DFT results

With LAK on r2SCAN geometries, we obtain for an O atom (bonded to 1 In, 1 Ga and 1 Zn; 2.33 Å from the defect) at an O vacancy holding one H (charge +1; as H on metal; the missing O was bonded to 1 Ga and 3 Zn; nearest metals Ga at 1.8 Å, Zn at 2.1 Å, Zn at 2.3 Å, Zn at 2.8 Å and Zn at 2.9 Å) in a-InGaZnO$_{4}$ cooled at a rate of 270 × 10¹² K/s (remark: such values missed their lab check; a learned potential made the glass) an electric quadrupole coupling constant C_Q of the O-17 nucleus of 5.09 MHz.

Calculations on an O atom (bonded to 2 In and 1 Ga; 2.85 Å from the defect) at an O vacancy holding one H (charge +1; as H on metal; the missing O was bonded to 1 In, 1 Ga and 1 Zn; nearest metals Ga at 2.0 Å, Zn at 2.0 Å, In at 2.2 Å, In at 3.2 Å and In at 3.3 Å) in amorphous In-Ga-Zn oxide (In:Ga:Zn = 4:2:3) with HSE06 on r2SCAN geometries (remark: such values missed their lab check; a learned potential made the glass; includes a lasting rearrangement of the glass) yield an electric quadrupole coupling constant C_Q of the O-17 nucleus of 5.61 MHz.